Relaxed structures from a DFT study of Si on C's site next to interstitial O in SiC (P63mc)

They can include metastable forms and reference structures, such as a clean host or a free molecule. Learned potentials proposed many of the starting structures, and made any amorphous part.

A periodic cell (C79OSi81, charge +3, net moment 1 μB), relaxed in HSE06:
161
Lattice="-6.1558 10.6622 0 7.6948 -2.6655 -10.0772 -12.3116 -5.3311 0" pbc="T T T"
Si 6.141 -0.004 -10.072
Si -0.053 0.066 -10.067
Si -10.769 2.663 -10.072
Si -4.629 2.671 -10.072
Si 1.554 2.668 -10.071
Si 0.074 5.297 -10.067
Si -0.169 -5.304 -9.971
Si 4.675 -2.67 -10.018
Si 3.04 0.032 -10.039
Si -2.742 5.037 -9.859
Si 1.256 -2.394 -9.818
C -6.167 -5.338 -8.193
C -3.09 -5.338 -8.199
C -7.702 -2.671 -8.2
C -4.623 -2.668 -8.201
C -1.543 -2.654 -8.196
C 4.612 -2.671 -8.17
C -9.236 0.004 -8.197
C -6.162 0.005 -8.201
C -3.082 0.01 -8.199
C -0.009 0.016 -8.177
C 3.065 -0.017 -8.179
C -10.778 2.665 -8.189
C -7.701 2.675 -8.197
C -4.616 2.676 -8.196
C -1.541 2.673 -8.186
C 1.537 2.665 -8.187
C -0.002 5.33 -8.187
C 1.508 -2.608 -8.055
C -6.179 5.339 -8.136
C -3.065 5.319 -8.101
Si -4.625 -6.22 -7.557
Si -6.163 -3.558 -7.577
Si -3.079 -3.562 -7.59
Si -7.7 -0.888 -7.579
Si -4.621 -0.885 -7.586
Si -1.552 -0.877 -7.555
Si -9.235 1.777 -7.561
Si -6.163 1.786 -7.582
Si -3.083 1.778 -7.557
Si 3.078 1.787 -7.557
Si 1.552 4.443 -7.552
Si -0.04 -3.547 -7.495
Si 4.62 -0.883 -7.538
Si 1.521 -0.832 -7.468
Si -0.001 1.787 -7.541
Si -7.723 4.433 -7.533
Si -4.64 4.427 -7.529
Si -1.5 4.421 -7.486
Si -3.078 7.126 -7.519
Si 0.013 7.105 -7.539
C -7.699 -6.219 -5.654
C -9.236 -3.555 -5.665
C -6.157 -3.559 -5.689
C -3.04 -3.574 -5.719
C -10.773 -0.886 -5.663
C -7.704 -0.887 -5.69
C -4.616 -0.89 -5.697
C -1.537 -0.888 -5.662
C -12.313 1.776 -5.656
C -9.235 1.779 -5.667
C -6.157 1.8 -5.7
C -3.079 1.78 -5.664
C -0.002 1.782 -5.653
C -10.775 4.444 -5.665
C -7.697 4.439 -5.655
C 1.538 -0.865 -5.608
C -4.618 4.443 -5.648
C -1.53 4.438 -5.625
C -6.151 7.106 -5.632
C -3.078 7.11 -5.646
Si -4.576 -2.697 -5.161
Si -7.696 -2.662 -5.081
Si -1.532 -2.67 -5.056
Si -6.167 0.026 -5.135
Si -3.082 -0.001 -5.069
Si -7.698 2.666 -5.051
Si -4.621 2.663 -5.051
Si -9.23 5.327 -5.055
Si -9.225 -5.319 -5.013
Si -6.155 -5.33 -5.046
Si -10.774 -2.66 -5.036
Si -12.303 0.003 -5.023
Si -9.236 0.004 -5.048
Si -0.009 0.012 -5.018
Si -13.847 2.667 -5.027
Si -10.772 2.668 -5.04
Si -1.54 2.659 -5.025
Si -6.16 5.325 -5.027
Si -3.078 5.33 -5.023
Si -4.613 8.004 -5.018
C -4.529 -2.733 -3.31
C -6.18 0.046 -3.26
C -7.677 -2.649 -3.158
C -3.086 -0.011 -3.16
C -10.776 2.67 -3.152
C -7.694 2.668 -3.159
C -9.217 5.324 -3.164
C -7.658 7.98 -3.165
C -9.219 -5.312 -3.13
C -10.766 -2.66 -3.149
C -12.315 0 -3.144
C -9.24 0.006 -3.15
C -0.006 0.004 -3.137
C -13.849 2.667 -3.146
C -4.621 2.66 -3.144
C -1.545 2.657 -3.141
C -12.309 5.338 -3.149
C -6.147 5.323 -3.143
C -3.08 5.324 -3.141
C -4.603 8 -3.138
Si -6.061 -1.78 -2.904
Si -3.029 -1.81 -2.629
Si -4.643 0.881 -2.607
Si -10.75 6.202 -2.571
Si -10.772 -4.434 -2.519
Si -7.678 -4.42 -2.517
Si -12.315 -1.776 -2.521
Si -9.235 -1.762 -2.522
Si -13.855 0.888 -2.519
Si -10.786 0.896 -2.523
Si -7.714 0.904 -2.549
Si -1.543 0.886 -2.521
Si -3.081 3.547 -2.524
Si -15.378 3.565 -2.516
Si -12.314 3.557 -2.523
Si -9.237 3.552 -2.537
Si -6.162 3.551 -2.528
Si -7.682 6.204 -2.531
Si -4.611 6.221 -2.516
Si -6.136 8.888 -2.524
Si -5.1 -1.28 -0.955
C -10.752 6.162 -0.653
C -9.201 8.878 -0.657
C -10.784 -4.434 -0.628
C -12.347 -1.776 -0.629
C -9.298 -1.751 -0.622
C -4.743 0.62 -0.637
C -13.876 0.882 -0.629
C -10.82 0.908 -0.63
C -1.556 0.884 -0.625
C -7.806 0.989 -0.636
C -6.17 3.536 -0.626
C -3.115 3.505 -0.626
C -15.383 3.58 -0.626
C -12.332 3.572 -0.629
C -9.261 3.565 -0.638
C -7.688 6.207 -0.63
C -4.618 6.222 -0.625
C -13.822 6.31 -0.615
C -6.145 8.888 -0.629
O -6.666 -1.379 -0.188
Si -10.823 -2.665 -0.003
Si -12.343 0.002 -0.008
Si -9.312 0.031 0
Si -16.912 2.673 -0.001
Si -13.863 2.667 -0.007
Si -10.8 2.68 -0.005
Si -9.202 5.291 0.001
Si -3.096 5.324 -0.003
Si -15.396 5.357 0

A periodic cell (C79OSi81, charge +2), relaxed in HSE06:
161
Lattice="-6.1558 10.6622 0 7.6948 -2.6655 -10.0772 -12.3116 -5.3311 0" pbc="T T T"
Si 0.005 -5.329 -10.062
Si -4.62 -2.654 -10.076
Si -1.543 -2.653 -10.073
Si -6.142 -0.008 -10.074
Si -4.605 2.659 -10.073
Si -3.092 -5.264 -10.023
Si -7.641 2.618 -10.022
O 0.873 7.611 -8.816
Si -10.02 3.099 -8.468
C -6.19 -5.279 -8.195
C -7.692 -2.665 -8.195
C -4.61 -2.656 -8.187
C 1.523 -2.651 -8.191
C 4.534 -2.653 -8.209
C -1.507 -2.607 -8.188
C -9.201 -0.054 -8.194
C -6.138 0.003 -8.185
C -3.067 -0.001 -8.188
C 0.019 0.02 -8.19
C 3.083 0.006 -8.187
C -1.521 2.64 -8.194
C -4.545 2.669 -8.19
C 1.555 2.67 -8.187
C -3.07 5.332 -8.195
C -0.027 5.252 -8.208
C -6.119 5.352 -8.18
C -2.974 -5.179 -8.148
C -7.507 2.678 -8.146
Si -6.171 -3.514 -7.556
Si 0.005 -3.531 -7.555
Si -7.664 -0.922 -7.556
Si -4.604 -0.885 -7.559
Si -1.513 -0.854 -7.559
Si 1.543 -0.878 -7.559
Si -3.042 1.768 -7.56
Si 0.022 1.782 -7.56
Si 3.085 1.779 -7.555
Si -4.59 4.442 -7.555
Si -1.558 4.398 -7.566
Si -0.207 6.987 -7.633
Si -3.125 7.107 -7.565
Si -3.025 -3.448 -7.536
Si 4.607 -0.879 -7.547
Si -6.03 1.774 -7.53
Si 1.548 4.431 -7.546
Si -7.617 4.486 -7.511
Si -4.599 -5.839 -7.429
Si -8.89 1.604 -7.427
C -12.279 1.794 -5.761
C -9.228 -3.553 -5.652
C -6.153 -3.546 -5.66
C -3.071 -3.531 -5.656
C -7.685 -0.891 -5.66
C -4.615 -0.889 -5.671
C -1.53 -0.878 -5.659
C 1.543 -0.884 -5.656
C -3.062 1.78 -5.668
C 0.012 1.781 -5.656
C -4.605 4.444 -5.662
C -1.53 4.451 -5.679
C -6.149 7.113 -5.664
C -3.066 7.108 -5.677
C -7.691 -6.208 -5.649
C -10.757 -0.892 -5.649
C -9.178 1.759 -5.602
C -6.121 1.775 -5.646
C -7.682 4.448 -5.638
C -10.763 4.494 -5.604
Si -1.534 -2.659 -5.051
Si -3.083 0.001 -5.061
Si -10.747 2.678 -5.079
Si -1.531 2.68 -5.058
Si 0.013 5.334 -5.063
Si -4.601 7.991 -5.058
Si -1.529 8.004 -5.062
Si -9.239 -5.324 -5.032
Si -6.167 -5.306 -5.002
Si -10.766 -2.674 -5.031
Si -7.69 -2.664 -5.028
Si -4.614 -2.656 -5.034
Si -9.215 -0.023 -5.001
Si -6.145 -0.003 -5.034
Si 0.003 0.004 -5.048
Si -7.648 2.671 -5.004
Si -4.592 2.67 -5.031
Si -6.136 5.338 -5.031
Si -3.069 5.333 -5.045
Si -9.209 5.362 -5.009
C -12.309 0.007 -3.168
C -6.165 -0.006 -3.151
C -3.109 -0.008 -3.184
C -13.84 2.663 -3.168
C -10.772 2.662 -3.181
C -1.541 2.69 -3.18
C -3.071 5.333 -3.157
C -7.712 7.976 -3.177
C -4.595 7.98 -3.179
C -9.25 -5.33 -3.105
C -10.778 -2.682 -3.104
C -7.699 -2.669 -3.139
C -4.623 -2.667 -3.149
C -9.235 -0.015 -3.128
C -0.026 -0.016 -3.111
C -7.683 2.666 -3.132
C -4.612 2.669 -3.148
C -12.323 5.336 -3.128
C -9.233 5.33 -3.138
C -6.149 5.33 -3.148
Si -10.8 -4.459 -2.558
Si -1.616 0.926 -2.605
Si -6.157 8.8 -2.601
Si -7.695 -4.435 -2.496
Si -12.322 -1.767 -2.522
Si -9.227 -1.783 -2.496
Si -6.158 -1.777 -2.514
Si -3.085 -1.781 -2.536
Si -13.848 0.889 -2.527
Si -10.773 0.891 -2.525
Si -7.695 0.886 -2.512
Si -4.637 0.891 -2.532
Si -15.383 3.537 -2.521
Si -9.234 3.548 -2.525
Si -12.305 3.551 -2.524
Si -6.148 3.555 -2.51
Si -3.082 3.562 -2.525
Si -10.773 6.221 -2.513
Si -7.695 6.203 -2.524
Si -4.609 6.209 -2.526
C -1.664 0.933 -0.742
C -6.176 8.754 -0.74
C -12.321 -1.774 -0.621
C -9.238 -1.792 -0.608
C -6.162 -1.778 -0.621
C -13.852 0.888 -0.63
C -10.779 0.885 -0.629
C -7.706 0.887 -0.625
C -4.659 0.894 -0.64
C -15.388 3.543 -0.621
C -9.24 3.539 -0.632
C -12.31 3.551 -0.628
C -6.155 3.554 -0.621
C -3.084 3.558 -0.63
C -13.864 6.222 -0.608
C -10.773 6.217 -0.624
C -7.705 6.18 -0.636
C -4.614 6.212 -0.63
C -9.238 8.882 -0.635
Si -0.266 -0.154 -0.437
C -10.908 -4.523 -0.294
Si -6.178 0.001 -0.002
Si -3.154 0.003 -0.03
Si -10.772 2.66 0
Si -7.695 2.666 -0.003
Si -4.623 2.668 -0.002
Si -1.554 2.68 -0.013
Si -9.241 5.307 -0.006
Si -6.153 5.323 -0.001
Si -3.077 5.33 -0.006
Si -7.728 7.929 -0.029
Si -10.78 7.991 -0.004
Si -4.608 7.976 -0.012

A periodic cell (C79OSi81, charge +1, net moment 1 μB), relaxed in HSE06:
161
Lattice="-6.1558 10.6622 0 7.6948 -2.6655 -10.0772 -12.3116 -5.3311 0" pbc="T T T"
Si 4.626 -2.669 -10.07
Si 3.085 0.046 -10.073
Si -1.486 2.613 -10.076
Si -4.598 2.685 -10.073
Si 1.535 7.992 -10.076
Si -0.344 -5.395 -9.897
Si 1.487 -2.411 -9.943
Si -2.724 5.109 -9.899
C -6.168 -5.332 -8.193
C -3.103 -5.344 -8.19
C -7.691 -2.659 -8.199
C -4.614 -2.665 -8.201
C -1.53 -2.667 -8.205
C 4.619 -2.667 -8.186
C -9.229 0.002 -8.196
C -6.149 0.011 -8.201
C -3.069 0.006 -8.2
C 0.008 0.003 -8.187
C 3.079 0.007 -8.187
C -10.777 2.664 -8.186
C -7.709 2.665 -8.193
C -4.607 2.672 -8.196
C -1.524 2.662 -8.183
C 1.543 2.669 -8.193
C 0.012 5.327 -8.182
C 1.547 -2.628 -8.114
C -6.227 5.285 -8.074
C -3.041 5.303 -8.092
Si -4.637 -6.221 -7.552
Si -6.156 -3.553 -7.576
Si -3.071 -3.563 -7.585
Si -7.69 -0.88 -7.578
Si -4.608 -0.883 -7.582
Si -1.534 -0.887 -7.564
Si 4.614 -0.884 -7.554
Si -9.24 1.771 -7.558
Si -6.156 1.793 -7.583
Si -3.07 1.777 -7.559
Si 0.01 1.776 -7.551
Si 3.079 1.784 -7.571
Si 1.553 4.442 -7.555
Si 0.004 7.105 -7.552
Si -0.012 -3.555 -7.53
Si 1.546 -0.853 -7.508
Si -7.751 4.412 -7.49
Si -4.628 4.427 -7.536
Si -1.497 4.42 -7.492
Si -3.062 7.114 -7.539
C -7.696 -6.214 -5.658
C -9.25 -3.557 -5.688
C -3.045 -3.569 -5.708
C -6.154 -3.549 -5.683
C -10.766 -0.887 -5.661
C -7.695 -0.877 -5.69
C -4.61 -0.882 -5.694
C -1.535 -0.888 -5.667
C -12.31 1.778 -5.659
C -9.235 1.778 -5.662
C -6.154 1.815 -5.706
C -3.076 1.78 -5.665
C -0.002 1.776 -5.661
C -10.78 4.447 -5.658
C -4.612 4.45 -5.652
C -6.146 7.111 -5.65
C -3.069 7.112 -5.653
C 1.542 -0.874 -5.633
C -7.714 4.435 -5.625
C -1.518 4.434 -5.624
Si -7.721 -2.667 -5.107
Si -4.573 -2.682 -5.127
Si -6.153 0.047 -5.128
Si -9.23 -5.32 -5.03
Si -6.158 -5.321 -5.04
Si -1.528 -2.667 -5.048
Si -12.299 0.004 -5.024
Si -9.231 0.003 -5.042
Si -3.076 0.001 -5.049
Si -0.003 0.004 -5.03
Si -13.844 2.672 -5.034
Si -10.773 2.67 -5.037
Si -7.697 2.665 -5.037
Si -4.614 2.674 -5.046
Si -1.536 2.658 -5.026
Si 1.533 2.666 -5.045
Si -9.239 5.333 -5.036
Si -6.157 5.331 -5.033
Si -3.069 5.334 -5.031
Si -4.607 8.001 -5.03
C -4.546 -2.695 -3.267
C -6.161 0.071 -3.267
C -10.788 -2.665 -3.161
C -7.742 -2.665 -3.225
C -7.688 2.672 -3.156
C -4.615 2.674 -3.157
C -9.222 5.334 -3.153
C -7.673 7.992 -3.161
C -9.227 -5.313 -3.14
C -12.307 0.007 -3.142
C -9.234 0.005 -3.144
C -3.081 -0.002 -3.15
C -0.005 0.002 -3.145
C -13.842 2.678 -3.149
C -10.77 2.676 -3.149
C -1.546 2.661 -3.145
C -6.145 5.335 -3.149
C -3.07 5.338 -3.147
C -12.309 5.352 -3.14
C -4.602 8.004 -3.147
Si -6.147 -1.761 -2.953
Si -10.781 -4.437 -2.523
Si -7.692 -4.411 -2.525
Si -12.326 -1.774 -2.522
Si -9.265 -1.775 -2.528
Si -3.045 -1.785 -2.549
Si -13.846 0.9 -2.52
Si -10.775 0.9 -2.518
Si -7.692 0.904 -2.542
Si -4.622 0.9 -2.543
Si -1.542 0.889 -2.514
Si -15.378 3.567 -2.522
Si -12.307 3.569 -2.519
Si -9.225 3.557 -2.527
Si -6.15 3.561 -2.524
Si -3.079 3.562 -2.522
Si -10.75 6.219 -2.535
Si -7.681 6.219 -2.523
Si -4.607 6.227 -2.52
Si -6.139 8.887 -2.522
Si -5.676 -1.757 -0.886
C -10.79 -4.441 -0.629
C -12.374 -1.768 -0.63
C -9.395 -1.781 -0.632
C -13.849 0.908 -0.629
C -10.787 0.905 -0.627
C -7.721 0.949 -0.643
C -4.607 0.93 -0.625
C -1.545 0.889 -0.622
C -9.222 3.54 -0.633
C -15.368 3.574 -0.629
C -12.308 3.579 -0.627
C -6.152 3.567 -0.627
C -3.085 3.575 -0.629
C -10.7 6.129 -0.628
C -7.672 6.216 -0.627
C -4.603 6.232 -0.627
C -13.836 6.29 -0.614
C -9.117 8.874 -0.632
C -6.109 8.888 -0.628
Si -10.88 -2.672 -0.003
O -7.017 -1.44 -0.018
Si -15.381 0.017 -0.007
Si -12.324 0.009 -0.009
Si -9.261 0.013 -0.013
Si -16.899 2.675 -0.005
Si -13.838 2.681 -0.008
Si -10.772 2.678 -0.007
Si -7.699 2.7 -0.004
Si -1.57 2.668 -0.002
Si -15.406 5.338 0
Si -6.136 5.341 -0.003
Si -7.609 7.989 0

A periodic cell (C79OSi81, charge +2), relaxed in HSE06:
161
Lattice="-6.1558 10.6622 0 7.6948 -2.6655 -10.0772 -12.3116 -5.3311 0" pbc="T T T"
Si 0.007 -5.329 -10.074
Si -3.077 -0.005 -10.074
Si -4.612 2.662 -10.075
Si 1.549 2.677 -10.067
Si -11.52 3.034 -8.529
C -6.017 -5.673 -8.225
C -2.961 -5.22 -8.185
C -7.678 -2.699 -8.193
C -4.612 -2.694 -8.196
C 1.484 -2.66 -8.197
C 4.436 -2.7 -8.213
C -1.519 -2.62 -8.195
C -6.155 -0.006 -8.189
C -3.081 -0.015 -8.189
C 0.02 0.02 -8.192
C 3.102 -0.004 -8.189
C -9.259 0.074 -8.18
C -1.54 2.635 -8.192
C -7.603 2.681 -8.181
C -4.589 2.659 -8.189
C 1.56 2.687 -8.18
C -6.126 5.344 -8.185
C -3.094 5.311 -8.193
C -0.044 5.268 -8.195
Si -3.018 -3.474 -7.552
Si -0.015 -3.543 -7.555
Si -4.622 -0.895 -7.562
Si -1.518 -0.862 -7.562
Si 1.539 -0.891 -7.561
Si -6.094 1.772 -7.552
Si -3.07 1.76 -7.561
Si 0.016 1.787 -7.561
Si 3.078 1.769 -7.552
O -10.103 3.091 -7.615
Si -4.61 4.429 -7.553
Si -1.574 4.391 -7.564
Si -3.191 7.079 -7.564
Si -6.131 -3.527 -7.53
Si 4.574 -0.96 -7.527
Si -7.687 -0.885 -7.549
Si -7.622 4.466 -7.535
Si 1.529 4.463 -7.538
Si -9.007 1.778 -7.417
Si -0.343 6.924 -7.423
Si -4.35 -5.919 -7.283
C -7.68 -6.234 -5.651
C -9.229 -3.559 -5.666
C -6.153 -3.573 -5.667
C -3.066 -3.544 -5.659
C -10.77 -0.876 -5.652
C -7.695 -0.898 -5.663
C -4.626 -0.903 -5.68
C -1.531 -0.882 -5.671
C 1.547 -0.891 -5.67
C -6.14 1.773 -5.657
C -3.074 1.772 -5.672
C 0.008 1.783 -5.67
C -4.614 4.439 -5.659
C -1.541 4.445 -5.672
C -6.156 7.109 -5.663
C -3.086 7.101 -5.669
C -12.335 1.764 -5.601
C -9.184 1.754 -5.583
C -7.686 4.445 -5.639
C -10.745 4.51 -5.514
Si -3.088 -0.009 -5.072
Si 0.009 0.005 -5.058
Si -1.537 2.669 -5.064
Si 1.543 2.671 -5.051
Si -6.17 -5.322 -4.981
Si -7.702 -2.671 -5.037
Si -4.608 -2.666 -5.035
Si -1.529 -2.654 -5.045
Si -12.318 -0.022 -5.004
Si -9.223 -0.021 -5
Si -6.153 -0.005 -5.04
Si 3.082 -0.005 -5.045
Si -10.756 2.661 -5.019
Si -7.655 2.671 -4.991
Si -4.604 2.664 -5.036
Si -6.14 5.337 -5.025
Si -3.08 5.326 -5.035
Si -4.616 7.995 -5.046
Si -1.563 7.989 -5
Si -9.177 5.37 -4.948
C -9.22 -5.336 -3.164
C -10.763 -2.654 -3.168
C -7.692 -2.67 -3.152
C -4.624 -2.675 -3.155
C -6.165 -0.005 -3.157
C -3.112 -0.019 -3.201
C 0.001 0.003 -3.16
C -1.538 2.68 -3.186
C -7.703 7.99 -3.166
C -4.606 7.993 -3.165
C -12.312 -0.009 -3.129
C -9.231 -0.006 -3.129
C -13.857 2.664 -3.127
C -10.77 2.662 -3.14
C -7.678 2.673 -3.122
C -4.611 2.668 -3.148
C -12.318 5.333 -3.118
C -9.213 5.341 -3.097
C -6.145 5.337 -3.137
C -3.075 5.33 -3.143
Si -10.739 -4.423 -2.574
Si -1.595 0.897 -2.637
Si -6.157 8.854 -2.579
Si -7.696 -4.44 -2.505
Si -12.306 -1.787 -2.533
Si -9.225 -1.777 -2.513
Si -6.158 -1.778 -2.521
Si -3.085 -1.784 -2.542
Si -13.851 0.884 -2.51
Si -10.771 0.883 -2.509
Si -7.692 0.89 -2.512
Si -4.632 0.888 -2.54
Si -12.313 3.55 -2.505
Si -15.393 3.558 -2.516
Si -9.225 3.551 -2.501
Si -6.141 3.562 -2.502
Si -3.073 3.553 -2.527
Si -10.771 6.22 -2.501
Si -7.677 6.225 -2.495
Si -4.608 6.224 -2.512
C -1.646 0.901 -0.79
C -10.732 -4.417 -0.679
C -6.165 8.847 -0.693
C -12.305 -1.791 -0.63
C -9.225 -1.772 -0.62
C -6.159 -1.777 -0.628
C -13.848 0.885 -0.618
C -10.776 0.883 -0.619
C -7.701 0.897 -0.626
C -4.655 0.894 -0.645
C -12.311 3.55 -0.616
C -9.233 3.549 -0.616
C -3.066 3.55 -0.613
C -15.389 3.562 -0.621
C -6.143 3.566 -0.611
C -13.847 6.223 -0.615
C -10.772 6.215 -0.618
C -7.688 6.222 -0.61
C -4.606 6.234 -0.609
C -9.249 8.873 -0.643
Si -0.018 0.013 -0.433
Si -3.156 -0.022 -0.06
Si -1.526 2.633 -0.085
Si -10.757 -2.652 -0.01
Si -12.312 -0.007 -0.014
Si -9.23 0.011 -0.004
Si -6.182 -0.001 -0.006
Si -16.928 2.69 -0.009
Si -13.849 2.665 -0.002
Si -7.687 2.673 0
Si -4.615 2.663 -0.004
Si -15.374 5.33 -0.001
Si -9.232 5.325 0
Si -3.071 5.33 -0.009
Si -10.787 7.986 -0.003
Si -7.71 7.996 -0.012

A periodic cell (C79OSi81), relaxed in HSE06:
161
Lattice="-6.1558 10.6622 0 7.6948 -2.6655 -10.0772 -12.3116 -5.3311 0" pbc="T T T"
Si -3.086 -5.334 -10.071
Si -0.005 -5.338 -10.064
Si 1.538 2.682 -10.074
Si -11.12 2.864 -8.369
C -3.07 -5.278 -8.187
C -6.295 -5.143 -8.206
C -4.63 -2.651 -8.19
C 1.481 -2.662 -8.192
C -7.741 -2.605 -8.2
C -1.547 -2.643 -8.192
C 4.479 -2.645 -8.207
C -9.238 0.024 -8.184
C -6.144 0 -8.185
C -3.079 -0.003 -8.19
C -0.006 0.014 -8.193
C 3.048 0.017 -8.19
C -7.538 2.636 -8.195
C -1.539 2.638 -8.197
C -4.552 2.669 -8.196
C 1.535 2.691 -8.185
C -6.173 5.321 -8.178
C -3.093 5.331 -8.192
C -0.053 5.252 -8.197
Si -0.033 -3.559 -7.562
Si -6.22 -3.45 -7.556
Si -3.072 -3.519 -7.565
Si -7.694 -0.888 -7.553
Si -4.61 -0.889 -7.56
Si -1.537 -0.877 -7.563
Si 1.518 -0.883 -7.566
Si 4.583 -0.858 -7.558
Si -6.043 1.776 -7.558
Si -3.052 1.764 -7.561
Si 0.006 1.785 -7.563
Si 3.062 1.796 -7.561
Si -4.622 4.44 -7.559
Si -1.572 4.394 -7.565
Si -3.159 7.115 -7.568
Si -4.732 -5.853 -7.5
Si -7.714 4.415 -7.541
Si 1.53 4.462 -7.536
Si -0.301 6.956 -7.484
Si -8.823 1.604 -7.337
O -9.89 2.772 -7.331
C -7.69 -6.221 -5.667
C -9.232 -3.554 -5.666
C -3.08 -3.55 -5.672
C -6.164 -3.541 -5.66
C -7.677 -0.912 -5.654
C -4.612 -0.893 -5.669
C -1.535 -0.887 -5.669
C 1.536 -0.889 -5.672
C -6.105 1.771 -5.657
C -3.059 1.774 -5.667
C 0.007 1.78 -5.668
C -4.615 4.44 -5.664
C -1.539 4.44 -5.67
C -6.163 7.102 -5.669
C -3.079 7.108 -5.676
C -10.76 -0.882 -5.644
C -12.321 1.753 -5.636
C -7.702 4.417 -5.645
C -10.795 4.502 -5.631
C -9.074 1.657 -5.475
Si -1.546 -2.667 -5.056
Si -3.078 -0.004 -5.053
Si 0.001 0.002 -5.05
Si 3.082 -0.005 -5.056
Si -10.705 2.653 -5.123
Si -4.617 7.992 -5.059
Si -6.169 -5.314 -5.015
Si -7.693 -2.675 -5.027
Si -4.618 -2.666 -5.041
Si -12.31 -0.013 -5.017
Si -6.142 -0.006 -5.035
Si -7.623 2.65 -4.963
Si -13.851 2.666 -5.031
Si -4.589 2.666 -5.035
Si -1.531 2.669 -5.05
Si 1.542 2.668 -5.045
Si -9.235 5.337 -5.03
Si -6.16 5.324 -5.042
Si -3.078 5.334 -5.046
Si -9.196 -0.069 -4.947
C -9.218 -5.339 -3.175
C -10.77 -2.659 -3.162
C -4.62 -2.667 -3.152
C -3.093 -0.004 -3.173
C -0.002 0.001 -3.153
C -10.76 2.658 -3.187
C -1.539 2.681 -3.169
C -6.152 5.334 -3.152
C -3.077 5.338 -3.157
C -7.709 7.988 -3.177
C -4.605 7.992 -3.181
C -7.698 -2.672 -3.14
C -12.311 -0.008 -3.137
C -9.23 -0.036 -3.086
C -6.159 -0.003 -3.148
C -13.849 2.666 -3.148
C -7.663 2.673 -3.099
C -4.61 2.671 -3.149
C -12.315 5.334 -3.136
C -9.23 5.33 -3.146
Si -10.737 -4.432 -2.57
Si -1.574 0.908 -2.57
Si -6.158 8.847 -2.585
Si -7.69 -4.446 -2.512
Si -12.31 -1.782 -2.518
Si -9.233 -1.797 -2.485
Si -6.159 -1.78 -2.515
Si -3.081 -1.777 -2.531
Si -13.85 0.889 -2.52
Si -10.77 0.888 -2.52
Si -7.692 0.884 -2.5
Si -4.625 0.893 -2.524
Si -12.297 3.547 -2.534
Si -9.231 3.549 -2.525
Si -15.387 3.553 -2.532
Si -6.14 3.566 -2.496
Si -3.079 3.564 -2.527
Si -10.769 6.219 -2.52
Si -7.695 6.216 -2.524
Si -4.616 6.226 -2.528
C -10.709 -4.427 -0.694
C -1.595 0.922 -0.694
C -6.157 8.829 -0.717
C -12.317 -1.78 -0.623
C -9.238 -1.786 -0.603
C -6.163 -1.777 -0.62
C -13.854 0.89 -0.626
C -10.779 0.889 -0.624
C -7.701 0.892 -0.615
C -4.639 0.898 -0.632
C -15.385 3.551 -0.635
C -12.306 3.552 -0.632
C -9.238 3.551 -0.63
C -6.155 3.57 -0.611
C -3.096 3.575 -0.639
C -13.837 6.217 -0.622
C -10.765 6.223 -0.629
C -7.699 6.219 -0.632
C -4.622 6.236 -0.63
C -9.239 8.889 -0.633
Si 0.022 -0.012 -0.366
Si -12.317 0.002 -0.001
Si -9.24 0.001 0
Si -6.173 0.002 0.001
Si -3.109 0.004 -0.02
Si -16.926 2.682 -0.013
Si -13.844 2.665 -0.004
Si -10.772 2.663 -0.002
Si -7.697 2.673 -0.003
Si -4.625 2.676 0
Si -1.564 2.699 -0.009
Si -15.36 5.315 -0.001
Si -12.294 5.33 -0.007
Si -9.233 5.325 -0.008
Si -3.091 5.349 -0.009
Si -10.779 7.997 -0.003
Si -7.704 7.993 -0.015
